Formula	Space group	System	observed	Method	Remark	Result
monoclinic ScVWO7	P2_1/c, monoclinic	-	-	r2SCAN+rVV10	-	volume 12.4 Å³ per atom
orthorhombic YMg2O2(PO4)	P2_12_12_1, orthorhombic	-	-	r2SCAN+rVV10	-	net magnetic moment 0.00 μB per atom
orthorhombic Sc3MnC4	Immm, orthorhombic	-	-	r2SCAN	-	highest vibration at Γ, without the longitudinal shift 1032 cm⁻¹
monoclinic WCu3	P2_1, monoclinic	-	-	r2SCAN	-	net magnetic moment 0.00 μB per atom
trigonal CaAg4O3	P-3m1, trigonal	-	-	r2SCAN	the magnetic order is undecided	net magnetic moment 0.01 μB per atom
NiGeRuO5	P-1	-	-	r2SCAN+U	-	largest atomic moment 1.64 μB; lead of parallel spins over the best other order -43 meV per magnetic atom
BaSr2Cu3O6	P6/mmm	double counting: fixed, kelvin: 600	-	r2SCAN+DMFT at 600 K with a fixed double counting, paramagnetic	-	paramagnet's gap by DMFT 0.0 eV; paramagnet's largest lasting local moment along one axis by DMFT 0.17 μB; largest instantaneous local moment along one axis by DMFT 0.75 μB
hexagonal ZnTe	P6_3mc, hexagonal	-	-	DD-RSH-CAM with spin-orbit coupling	-	calculated excess of the least direct gap over the band gap by DD-RSH-CAM 0.00 eV
rhombohedral Cs2K2Tc2O3(PO4)2	R-3m, rhombohedral	-	-	HSE06	-	volume 16.8 Å³ per atom
orthorhombic Ba3Nb2Mo2O12	Fdd2, orthorhombic	-	-	r2SCAN	-	net magnetic moment 0.00 μB per atom
hematite (Fe2O3)	-	-	density 5.12 g/cm³ (hematite)	r2SCAN+U+rVV10	-	density 5.27 g/cm³; energy above competing phases -119 meV/atom
cubic AcNiO3	Pm-3m, cubic	-	-	r2SCAN+U	-	shear modulus 108 GPa; Young's modulus 270 GPa
hexagonal Fe9B	P6_3/mmc, hexagonal	-	-	r2SCAN	-	largest atomic moment 2.78 μB; magnetisation 2.37 T; size of the spin polarisation at Fermi level 21 %; lead of parallel spins over the best other order 63 meV per magnetic atom
trigonal In2Sn2S5	P-3m1, trigonal	-	-	r2SCAN+rVV10	-	net magnetic moment 0.00 μB per atom
orthorhombic MnFeBO4	Pnma, orthorhombic	-	-	r2SCAN+U	-	volume 9.9 Å³ per atom
monoclinic Ga3O4	C2/m, monoclinic	-	-	PET-MAD, harmonic, on a structure that the potential relaxed and DFT didn't	-	lowest optical phonon at Γ (negative if imaginary) by a learned potential 100 cm⁻¹; highest phonon at Γ without the LO shift by a learned potential 759 cm⁻¹; lowest phonon among the waves that double the cell (negative if imaginary) by a learned potential 56 cm⁻¹; most imaginary phonon (negative, or 0 if there is none) by a learned potential 0 cm⁻¹; top of the phonon spectrum by a learned potential 782 cm⁻¹; mean phonon frequency by a learned potential 375 cm⁻¹
orthorhombic NaCr3Se5	Cmcm, orthorhombic	-	-	r2SCAN	-	volume 20.3 Å³ per atom
monoclinic Cr5S8(42-3) slab	C2/m, monoclinic	-	-	r2SCAN	-	surface energy 0.66 J/m²
tetragonal SrAl3B	P4mm, tetragonal	-	-	r2SCAN	-	volume 19.5 Å³ per atom
tetragonal TaMoCrC	P4/nmm, tetragonal	-	-	r2SCAN	-	largest atomic moment 1.51 μB; magnetisation 0.00 T; size of the spin polarisation at Fermi level 0.00 %; lead of parallel spins over the best other order -76 meV per magnetic atom
trigonal Sc4ZrN2	P-3m1, trigonal	-	-	r2SCAN	-	formation energy -1.24 eV per atom
monoclinic CuTiO2(TeO3)	P2_1/c, monoclinic	-	-	r2SCAN+rVV10	-	lead of parallel spins over the best other order -8 meV per magnetic atom
cubic CuAl(111) slab	P2_13, cubic	-	-	PBEsol	-	surface energy 1.32 J/m²
monoclinic YBiCoS5	P2_1, monoclinic	-	-	r2SCAN+rVV10	the magnetic order is undecided	net magnetic moment 0.12 μB per atom